Simulation summary

## Hf2TiC3 (space group No. 164), neutral missing Hf atom (VHf) (site 2 of 2), 48-atom cell, from the pure elements
r²SCAN+rVV10 results
remark: doubtful: the cell's symmetry or starting geometry may have kept it from a lower structure
defect formation energy: 10.25 eV

## ScHf3N4 (space group No. 221), neutral missing N atom (VN) (next to 4 Hf and 2 Sc), 32-atom cell, from the pure elements
DFT-HSE06 results
remark: doubtful: it includes the strain energy of another functional's geometry
defect formation energy: 4.03 eV

## SrPb2Te3 (space group No. 164), neutral missing Te atom (VTe) (next to 3 Pb and 3 Sr), 24-atom cell, from the pure elements
DFT (LDA) results
remark: doubtful: it includes the strain energy of another functional's geometry
defect formation energy: 2.99 eV

## TiMo2NbSe8 (space group Pmm2), neutral Ti-on-Mo antisite (site 2 of 2), 24-atom cell, from the pure elements
MS-B86bl results
remark: doubtful: it includes the strain energy of another functional's geometry
defect formation energy: -0.77 eV

## B4PAs2Sb (space group Cm), neutral B vacancy (next to 1 As, 2 P and 1 Sb), 48-atom cell, from the pure elements
PET-MAD-S 1.6 (machine-learned potential) results
defect formation energy: 2.49 eV

## WMo3Se6Te2 (space group Pm), neutral Se vacancy (site 4 of 6), 24-atom cell, from the pure elements
DFT-HSE06 results
remark: doubtful: it includes the strain energy of another functional's geometry
defect formation energy: 3.38 eV

## Ir2Rh9Pt (space group No. 123), neutral missing Rh atom (VRh) (site 4 of 4), 48-atom cell, from the pure elements
DFT-HSE06 results
remark: doubtful: it includes the strain energy of another functional's geometry
defect formation energy: 1.89 eV

## Ga4Al3P4As3 (space group R3m), neutral As-on-Ga antisite (site 3 of 4), 42-atom cell, from the pure elements
DFT (LDA) results
remark: doubtful: it includes the strain energy of another functional's geometry
defect formation energy: 2.22 eV

## Ga2Al4AsSb5 (space group No. 5), neutral missing Sb atom (VSb) (site 1 of 5), 36-atom cell, from the pure elements
MACE-MPA-0 (machine-learned potential) results
defect formation energy: 2.83 eV

## La2NiS (space group No. 63), neutral missing La atom (VLa) (7-fold site), 32-atom cell, from the pure elements
DFT-PBEsol results
remark: doubtful: it relaxed to a cell whose proportions differ from the given one's by over 8%
defect formation energy: 2.99 eV

## BaZrIr (space group No. 129), neutral Zr self-interstitial (Zr_{i}), 24-atom cell, from the pure elements
DFT-r2SCAN results
defect formation energy: 2.76 eV

## InGaAs2 (space group Pmm2), neutral In-on-As antisite (next to 4 Ga), 24-atom cell, from the pure elements
AM05 results
remark: doubtful: it includes the strain energy of another functional's geometry
defect formation energy: 2.07 eV

## Li2CoGeS4 (space group No. 7), neutral Li-on-Ge antisite defect (LiGe), 32-atom cell, from the pure elements
DFT-r2SCAN results
defect formation energy: 1.98 eV

## LiIr2AgO6 (space group No. 146), neutral missing Ir atom (VIr) (site 1 of 2), 40-atom cell, from the pure elements
PET-MAD-S 1.6 (machine-learned potential) results
defect formation energy: 2.08 eV

## Ta5VC3 (space group No. 156), neutral missing Ta atom (Va_{Ta}) (site 2 of 5), 36-atom cell, from the pure elements
DFT-HSE06 results
remark: doubtful: it includes the strain energy of another functional's geometry
defect formation energy: 5.60 eV

## InGa6P3As4 (space group No. 160), neutral As-on-P antisite defect (AsP) (site 2 of 3), 42-atom cell, from the pure elements
r²SCAN+D3(BJ) results
remark: doubtful: it includes the strain energy of another functional's geometry
defect formation energy: 0.18 eV